Computed values

compound	space group	method	remark	result
CaSnZr2O6	Pmm2	MACE-MPA-0 (machine-learned potential)	doubtful: it relaxed to a cell whose proportions differ from the given one's by over 8%	Voigt–Reuss–Hill shear modulus 22.08 GPa; isotropic Young's modulus in the Voigt–Reuss–Hill (VRH) scheme 60.62 GPa
wurtzite Si0.5Ge0.5	-	Tersoff (force field)	-	Voigt–Reuss–Hill shear modulus 56.95 GPa; isotropic Young's modulus in the Voigt–Reuss–Hill (VRH) scheme 140.1 GPa; ΔE relative to Pmma 1.65 meV/atom; VRH Poisson's ratio 0.230; empirical Vickers hardness estimate 8.599 GPa; longitudinal sound velocity v_l (polycrystalline) 6.425 km/s
ordered Ta0.5Nb0.5	Pm-3m	MACE-MPA-0 (machine-learned potential)	-	Voigt–Reuss–Hill shear modulus 20.15 GPa; isotropic Young's modulus in the Voigt–Reuss–Hill (VRH) scheme 58.19 GPa; second-order elastic constant C11 230.2 GPa; second-order elastic constant C12 145.7 GPa; second-order elastic constant C44 11.65 GPa; VRH Poisson's ratio 0.444
Sn4BNS2	P-3m1	PET-OMat-S (machine-learned potential)	-	Voigt–Reuss–Hill shear modulus 16.67 GPa; isotropic Young's modulus in the Voigt–Reuss–Hill (VRH) scheme 42.41 GPa; second-order elastic constant C11 115.2 GPa; second-order elastic constant C12 36.15 GPa; second-order elastic constant C13 16.48 GPa; second-order elastic constant C33 19.05 GPa